Calculations on BaCuAs (space group P63/mmc) with r2SCAN+rVV10 (remark: may be too low, without LO-TO splitting) yield a maximum phonon wavenumber of 200 cm^-1.
With r2SCAN+rVV10, we obtain for SnInSbSe (space group R3m, rhombohedral) a maximum phonon wavenumber of 181 cm^-1, an average phonon frequency of 107 cm^-1, a Debye temperature from the mean phonon frequency of 205 K, a largest gap in the phonon spectrum of 7 cm^-1, a zero-point energy of 19.9 meV per atom and a heat capacity per unit mass at constant volume and 298 K of 0.224 J/g·K.
With r2SCAN meta-GGA, we obtain for copper cadmium germanium selenide (Cu2CdGeSe4) (space group Pmn2_1, orthorhombic) (remark: may be too low, without LO-TO splitting) a maximum phonon wavenumber of 278 cm^-1.
With r2SCAN meta-GGA, we obtain for Sr3Al3N5 (space group P-1) a maximum phonon wavenumber of 818 cm^-1, a zone-center wavenumber νLO of the highest longitudinal mode of 818 cm^-1, an average phonon frequency of 376 cm^-1, a Debye temperature from the mean phonon frequency of 722 K, a largest gap in the phonon spectrum of 0 cm^-1 and a zero-point energy of 70.0 meV per atom.
With r2SCAN meta-GGA, we obtain for Ba3V4O13 (space group C2/c) a maximum phonon wavenumber of 986 cm^-1, a zone-center wavenumber νLO of the highest longitudinal mode of 986 cm^-1, an average phonon frequency of 366 cm^-1, a Debye temperature from the mean phonon frequency of 701 K, a largest gap in the phonon spectrum of 153 cm^-1 and a zero-point energy of 68.0 meV per atom.
Calculations on G-phase Co16Nb6Si7 with r2SCAN meta-GGA yield a maximum phonon wavenumber of 484 cm^-1, an average phonon frequency of 250 cm^-1, a Debye temperature from the mean phonon frequency of 480 K, a largest gap in the phonon spectrum of 34 cm^-1, a zero-point energy of 46.6 meV per atom and a heat capacity per unit mass at constant volume and 298 K of 0.373 J/g·K.
Calculations on BeAs2 (space group C2/c, monoclinic) with r2SCAN meta-GGA yield a maximum phonon wavenumber of 603 cm^-1, an average phonon frequency of 291 cm^-1, a Debye temperature from the mean phonon frequency of 559 K, a largest gap in the phonon spectrum of 197 cm^-1, a zero-point energy of 54.2 meV per atom and a heat capacity per unit mass at constant volume and 298 K of 0.388 J/g·K.
With r2SCAN+rVV10, we obtain for Ag3TaS4 (space group P-43m) a maximum phonon wavenumber of 397 cm^-1, an average phonon frequency of 183 cm^-1, a Debye temperature from the mean phonon frequency of 352 K, a largest gap in the phonon spectrum of 99 cm^-1, a zero-point energy of 34.1 meV per atom and a heat capacity per unit mass at constant volume and 298 K of 0.289 J/g·K.
With r2SCAN+rVV10, we obtain for orthorhombic silicon diselenide a maximum phonon wavenumber of 523 cm^-1, an average phonon frequency of 217 cm^-1, a Debye temperature from the mean phonon frequency of 416 K, a largest gap in the phonon spectrum of 93 cm^-1, a zero-point energy of 40.3 meV per atom and a heat capacity per unit mass at constant volume and 298 K of 0.355 J/g·K.
Calculations on clinopyroxene ZnCaGe2O6 (space group C2/c, monoclinic) with r2SCAN meta-GGA yield a maximum phonon wavenumber of 891 cm^-1, a zone-center wavenumber νLO of the highest longitudinal mode of 872 cm^-1, an average phonon frequency of 374 cm^-1, a Debye temperature from the mean phonon frequency of 717 K, a largest gap in the phonon spectrum of 159 cm^-1 and a zero-point energy of 69.5 meV per atom.
Calculations on Ti2RhSr3O9 (space group P-3m1, trigonal) with r2SCAN meta-GGA (remark: has imaginary modes; may be too low, without LO-TO splitting) yield a maximum phonon wavenumber of 826 cm^-1.
With r2SCAN+rVV10, we obtain for CuAu-ordered GaSb0.5As0.5 (space group P-4m2, tetragonal) a maximum phonon wavenumber of 260 cm^-1, a zone-center wavenumber νLO of the highest longitudinal mode of 260 cm^-1, an average phonon frequency of 163 cm^-1, a Debye temperature from the mean phonon frequency of 313 K, a largest gap in the phonon spectrum of 0 cm^-1 and a zero-point energy of 30.3 meV per atom.
Calculations on RuMgO4 (space group P2_1/c, monoclinic) with r2SCAN meta-GGA (remark: may be too low, without LO-TO splitting) yield a maximum phonon wavenumber of 765 cm^-1.
Calculations on Al2SiTe (space group I-42d, tetragonal) with r2SCAN+rVV10 yield a maximum phonon wavenumber of 489 cm^-1, a zone-center wavenumber νLO of the highest longitudinal mode of 489 cm^-1, an average phonon frequency of 234 cm^-1, a Debye temperature from the mean phonon frequency of 449 K, a largest gap in the phonon spectrum of 11 cm^-1 and a zero-point energy of 43.6 meV per atom.
With r2SCAN+rVV10, we obtain for Ba2TiSe4 (space group I4/mmm) (remark: has imaginary modes; may be too low, without LO-TO splitting) a maximum phonon wavenumber of 283 cm^-1.
Calculations on GaCo4CuSe8 (space group F-43m, cubic) with r2SCAN meta-GGA yield a maximum phonon wavenumber of 307 cm^-1, an average phonon frequency of 195 cm^-1, a Debye temperature from the mean phonon frequency of 374 K, a largest gap in the phonon spectrum of 7 cm^-1, a zero-point energy of 36.3 meV per atom and a heat capacity per unit mass at constant volume and 298 K of 0.322 J/g·K.